Simulation summary

With r2SCAN on HSE06 geometries, we obtain for the Sn_Si–V_Si complex in Si (charge +1, spin 1/2, about C2h symmetry, nucleus: Si with 3 Si at 2.34 to 2.39 Å and 1 Sn at 2.89 Å, 3.86 Å from the atom with the most spin, mean of 4 alike) (remark: sensitive to the k-mesh; rough, as it's sensitive to the k-mesh; the isotropic part lacks core polarization) a ²⁹Si isotropic hyperfine coupling constant of -35.6 MHz and a silicon-29 dipolar hyperfine coupling constant (A∥ − A_iso)/2 of -6.27 MHz.